First-principles data

Task: estimate the HSE06 on r²SCAN geometries result for an O atom (bonded to 2 Ga and 2 Zn; 3.37 Å from the defect) at interstitial H (charge -1; as a hydroxyl; nearest metals Zn at 2.4 Å, Zn at 2.4 Å, Ga at 2.7 Å, In at 3.0 Å and Zn at 3.4 Å) in low-density amorphous structure of InGaZnO₄ at 5.24 grams per cubic centimetre (remark: such values missed their lab check; a learned potential made the glass; metals trap two of the electrons, and in HSE06 such forms are almost never as stable as charge +1; includes a lasting rearrangement of the glass).
Answer: ¹⁷O quadrupole coupling constant (C_Q) -3.11 MHz